Calculated properties

r2SCAN meta-GGA predicts that amorphous HfSiO₄ with a crystalline IrNb overlayer, interfacial oxygen 4.5 nm⁻² (remark: a learned potential made the glass; this method failed its lab check) has an effective metal work function of 4.915 eV.
r2SCAN meta-GGA predicts that amorphous ZrO₂ with a largely disordered SrTi overlayer (remark: a learned potential made the glass; this method failed its lab check) has an effective metal work function of 3.590 eV.
r2SCAN meta-GGA predicts that largely disordered CdTi on amorphous HfO2 with 4.5 O/nm² between them (remark: a learned potential made the glass; this method failed its lab check) has an effective metal work function of 3.932 eV.
r2SCAN meta-GGA predicts that amorphous SiO₂ with a CrPt overlayer (remark: a learned potential made the glass) has an effective metal work function of 4.471 eV, a vacuum work function of the electrode cleaved from the insulator of 4.501 eV and an unrelaxed Wad of 1.117 J/m^2.
r2SCAN meta-GGA gives amorphous Al₂O₃ with a crystalline Ti₃Al overlayer (remark: a learned potential made the glass; this method failed its lab check) an effective metal work function of 3.697 eV.
r2SCAN meta-GGA predicts that amorphous Al₂O₃ with a crystalline TaWC₂ overlayer, interfacial oxygen 7 nm⁻² (remark: a learned potential made the glass; this method failed its lab check) has an effective metal work function of 4.583 eV.
r2SCAN meta-GGA gives amorphous Al₂O₃ with a Ru₃Mg overlayer (remark: a learned potential made the glass; this method failed a lab check: effective work function on HfO₂) an effective metal work function of 3.614 eV.
r2SCAN meta-GGA gives amorphous ZrO₂ with a Co₃Sc overlayer (remark: a learned potential made the glass; this method failed a lab check: effective work function on HfO₂) an effective metal work function of 3.794 eV.